DFT results

β-Si3N4, Ir in an interstitial position, net spin 0 μB at charge +3 and 1 μB at charge +2 by DD-r²SCAN → (+3/+2) defect level above the top of the valence band 0.88 eV, (+3/+2) defect level below the bottom of the conduction band 6.07 eV
monoclinic HfO2 [P21/c], N on O's site next to interstitial Li, in its lowest form at each charge by r2SCAN (remark: not checked against measurements) → relaxation volume in charge state 0 4.8 Å³, rate of change of formation energy with (001) in-plane biaxial tensile strain at charge 0 -73 meV/%, slope of defect formation energy vs. axial tensile strain, uniaxial stress in the [100] direction, q = 0 -58 meV/%
thermal ALD cycle MoI4 → purge → SiCl4 → purge → H2 → purge for Mo3Si on the Si-terminated (110) surface of Mo3Si, doses: 10 Pa for 2 s then 100 Pa for 10 s then 100 Pa for 10 s, with 5 s purges by a mean-field microkinetic model on RPBE//rev-vdW-DF2 (worse than guessing on published processes) (remark: this model missed its lab check; growth from the precursor alone may be false; unlimited, CVD-like growth from an endless supply of gas, off the film's composition) → net GPC (Mo, 200 °C) 27 atoms/nm², net GPC (Si, 200 °C) 0.00 atoms/nm², net GPC (Mo, 300 °C) 1500 atoms/nm², net GPC (Si, 300 °C) 0.00 atoms/nm², net GPC (Mo, 400 °C) 18000 atoms/nm², net GPC (Si, 400 °C) 0.00 atoms/nm²
interstitial O at the Σ11 (113)[1-10] symmetric tilt grain boundary in fluorite NiSi2, one solute atom per 0.72 nm² by PBEsol (remark: not checked against measurements) → free-surface minus interface segregation energy per solute atom (Rice-Wang, negative = embrittling), with the most stable site on either fracture surface -0.68 eV
amorphous WO3 with 4.1 OH per nm² (a model of tungsten's native oxide) versus methylated amorphous SiO2 (a model of SiOCH), with 2.8 Si-CH3 and 1.4 OH per nm², initial uptake of bis(ethylcyclopentadienyl)ruthenium after the inhibitor trimethoxy(propyl)silane (100 Pa; a full layer wherever it stays), precursor at 10 Pa by transition-state theory on optB88-vdW//r²SCAN+rVV10 (no better than guessing on published processes) (remark: r2SCAN+rVV10 missed its lab check on sticking probabilities; first steps on ideal surfaces, not a film's selectivity; one patch of a glass that a learned potential made; the slab may have a lower form; this approach missed its lab check on selectivity; uptake on SiOCH may be too high; uptake on oxidised W is rough) → log10(rate on oxidised W / rate on SiOCH) at 250 °C -10.4, log10(rate on oxidised W / rate on SiOCH) at 350 °C -9.6
CNH2 adsorbed on Rh(111) precovered with 4.0 C per nm², 1.01 nm² cell by rev-vdW-DF2 → minimum adsorbate–surface C–Rh distance 1.94 Å, C–N bond length in the adsorbate 1.33 Å, N–H bond length in the adsorbate 1.02 Å
W [Im-3m], free-standing 0.67 nm thick (110) film, 3 atomic layers, with 7 N atoms/nm² adsorbed in an ordered layer on the top face, 300 K, current along [1-1-1] by PBEsol on rescaled r²SCAN geometries (remark: not checked against measurements) → width-normalized ballistic conductance 8.25 G₀/nm, Sharvin conductance per unit area 0.955 ×10¹⁵ S/m², (G_bal/A)/(G_bal/A)_bulk 1.00, conductivity ratio σ/σ_bulk assuming equal, constant relaxation times 0.628, G_bal/G_bal,clean along the same crystal direction 0.642
the gas-phase dissociative electron attachment e⁻ + CFClI → CClI + F⁻ by PBE0-D3(BJ)//ωB97X-D3(BJ) (remark: not checked against measurements) → thermodynamic threshold (T = 0 K) 1.19 eV